formula & symmetry & case & theory & remark & result \\
\hline
In$_{2}$IrBa & R3m, No. 160 & tin atom occupying an indium lattice site (site 2 of 2), 1 out of 16 & r2SCAN+D3(BJ)-ATM & - & substitution energy E$_{sub}$ -0.38 eV \\
TiCoAl & P63/mmc & Ga substituting for Al (site 1 of 2), 1 in 12 & r2SCAN & doubtful: the average over energy may be far from the value at the Fermi level itself, and can even change the other way & electronic DOS in a window of about ±0.4 eV centered on the Fermi energy 0.338 states/eV per atom \\